Calculated properties

| formula | space group | system | method | remark | result |
|---|---|---|---|---|---|
| Σ9 (221)[1-10] symmetric tilt grain boundary in fluorite CoSi2 with Co at the Si site | - | 0.79 at/nm² of solute | LDA + Landauer transport | the same calculation in r2SCAN missed its lab check on pure metals' clean boundaries; a lower, rearranged form isn't counted; what a magnetic solute adds depends strongly on the functional; the functionals differ on the solute's moment; may not be converged; its magnetic state is unsure | AR_↑ 5.48 fΩ m²; spin-resolved specific resistance (spin down) 5.48 fΩ m² |
| Ru | P63/mmc | Si-Cl pair (Si on Ru's site and Cl off-centre on a vacant Ru site), 96-site supercell | r2SCAN | this method missed its lab check on indium's pairs in Cu and Ag; may include binding to the vacancy beside Cl; the interaction reaches far, so further shells and periodic images may matter | binding energy of the lowest-energy configuration found (positive = attractive) 0.316 eV |
| gaseous FeCpCl(CO) | - | name: carbonylchloro(cyclopentadienyl)iron | G0W0@ωB97X-D3(BJ)//ωB97X-D3(BJ) | not checked against measurements; a ground state's spin is unsure | ionisation energy of occupied level 7, counted from the highest, degenerate levels grouped 10.0 eV; ionisation energy of occupied level 8, counted from the highest, degenerate levels grouped 10.0 eV; ionisation energy of occupied level 9, counted from the highest, degenerate levels grouped 10.2 eV; ionisation energy of occupied level 10, counted from the highest, degenerate levels grouped 10.3 eV; ionisation energy of occupied level 11, counted from the highest, degenerate levels grouped 10.3 eV; ionisation energy of occupied level 12, counted from the highest, degenerate levels grouped 10.4 eV |
| a-InGaZnO (In:Ga:Zn = 10:1:1) | - | O atom (bonded to 2 In and 1 Ga; 2.87 Å from the defect) at interstitial H (charge -1; as H on metal; nearest metals In at 1.9 Å, In at 2.2 Å, Ga at 2.9 Å, Zn at 2.9 Å and In at 3.1 Å) | r2SCAN | not checked against measurements; a learned potential made the glass; usually not the lowest form at this charge; without the cell's charged background, about 0.2 eV higher per unit of positive charge; with the core hole its sign may differ | ΔEB(O 1s, initial state) with respect to the pristine-film O average 0.10 eV; O 1s binding energy shift without final-state effects, relative to the same atom in the absence of the defect 0.04 eV |
| W | Im-3m, no. 229 | atomic chlorine adsorbed on the (110) surface, stepped (5 4 -1) surface without reconstruction, 11.6 Å terraces, step edges parallel to [1-11], one Cl for every 8.2 Å of step, at the terrace center and 3-fold coordinated by terrace W | PBEsol | - | z − z(unrelaxed terrace) 1.83 Å; shortest Cl-W interatomic distance 2.47 Å |
| baddeleyite (ZrO2) | - | La-Nb pair (La_{Zr}–Nb_{Zr}), lowest-energy structure taken separately for each charge | HSE06 | the supercell may bias an open shell's anisotropy; its two charges lie on unlike sites or axes; it may have changed its form; not checked against measurements | thermodynamic transition level ε(0/-1) relative to the valence band maximum under -2% biaxial strain in the (001) plane 4.265 eV |
| a-InGaZnO (In:Ga:Zn = 1:1:4) | - | O atom (bonded to 1 Ga and 2 Zn at 1.83 to 1.94 Å), quenched structure 5, no defects | LAK on r2SCAN geometries | such values missed their lab check; a learned potential made the glass | oxygen-17 quadrupolar coupling C_Q 4.84 MHz |
| a-InGaZnO (In:Ga:Zn = 2:1:2) | - | O atom (neighbours Ga at 1.97 Å (which has 5 O), In at 2.13 Å (7 O), In at 2.17 Å (5 O), Zn at 2.40 Å (5 O)), no defects, quench #5, broadening = 1 eV, energy calibrated to expt. ZnO peak | r2SCAN with half a core hole | such values missed their lab check; a learned potential made the glass | X-ray absorption onset E_onset at the O K edge (0.25 Mb criterion) 531.36 eV; absorption-weighted mean photon energy ⟨E⟩ at the O K edge from 528 to 548 eV 538.60 eV; energy position of peak 1 of 2 in the O K-edge X-ray absorption near-edge structure 532.9 eV; O K-edge absorption peak energy (2nd of 2 peaks) 539.9 eV |
| O vacancy with added H and F near the interface of SiO2 on the polar faces of 4H-SiC | - | 0.9 Å into a-SiO2 from interface 1 (a-SiO2 on Si-face (0001) 4H-SiC) | HSE06 | one site in one model | M_tot (spin) for charge state +1 1 Bohr magnetons; max. Hirshfeld spin per atom (Si, q = +1) 0.29 Bohr magnetons |
| a-InGaZnO (In:Ga:Zn = 1:3:2) | - | O atom (bonded to 1 Ga and 3 Zn; to 1 In, 1 Ga and 2 Zn without the defect; 3.68 Å from the defect) at interstitial H (charge -1; as a hydroxyl; nearest metals Zn at 2.7 Å, Ga at 2.7 Å, Ga at 2.9 Å, In at 2.9 Å and Ga at 3.2 Å) | LAK on r2SCAN geometries | such values missed their lab check; a learned potential made the glass; metals trap two of the electrons, and in HSE06 such forms are almost never as stable as charge +1 | oxygen-17 quadrupolar coupling C_Q -4.10 MHz |
| amorphous oxide of In and Zn in the atomic ratio 1:1 | - | In atom (bonded to 6 O at 2.12 to 2.36 Å), quenched structure 6, no defects | r2SCAN with semicore states | such values missed their lab check, which had only other elements; a learned potential made the glass | ¹¹⁵In C_Q 198 MHz |
| third transition state in the aqueous cleavage of the Si-N bond of Si(OSiH3)2(NH2)-NHSiH3 (a cluster model of silicon oxynitride) by two HF | - | 3 further explicit waters, etchant at 1 mol/L, its parts already together, associative path; at this point: Si-F forms | ωB97M-V/SMD//B3LYP-D4 | - | Si–N(leaving group) Wiberg bond index 0.48; partial charge on the central Si from IAO population analysis 1.88 e; IAO charge q(N) of the leaving atom -0.94 e; Si-F Wiberg bond order (forming bond) 0.08 |
| carbon substituting for oxygen together with added fluorine near the amorphous HfO2/amorphous InGaZnO4 interface | - | a-InGaZnO4 side of interface 1, d = 3.1 Å | HSE06 | one site in one model; includes a wider rearrangement of the stack; its depth differs with its charge; not checked against measurements | energy gain on capture of a free F atom (positive if bound) without change of the charge state +3 3.37 eV |
| amorphous form of Ga2O3 | - | O atom (bonded to 3 Ga at 1.87 to 1.95 Å), quenched structure 5, no defects | LAK on r2SCAN geometries | such values missed their lab check; a learned potential made the glass | oxygen-17 quadrupolar coupling C_Q 5.28 MHz |
| SiHCl3* dissociation to SiHCl2* + Cl* over F-precovered (13.2 nm⁻²), Si-terminated C54-TiSi2(111) | - | slab cell with a surface area of 1.36 nm² | harmonic transition-state theory on RPBE//rev-vdW-DF2 | the surface itself rearranges; the layer rearranges into a lower form than its reference; counts from the reactant's rearranged layer; the search may have missed a lower arrangement of the layer; may include a further rebuilding of the surface; the layer is metastable; may be too fast, as any rise to the separated fragments isn't counted; further bonds break past the saddle; the reactant is unbound in this method, so this means little | log10 of the forward rate constant in s⁻¹ at 200 °C -21.1; log10 of the forward rate constant in s⁻¹ at 300 °C -15.4; log10 of the forward rate constant in s⁻¹ at 400 °C -11.3 |
| vacant N site near the junction of Si3N4 with the (111) surface of Si | - | 0.8 Å from interface 1 in a-Si3N4, coordinated by 3 Si | HISS | one site in one model; one charge is only metastable; the same calculation in HSE06 missed its lab check | thermodynamic transition level ε(+1/0) relative to the Si valence band maximum 1.68 eV; thermodynamic transition level ε(+1/-1) relative to the Si valence band maximum 1.44 eV |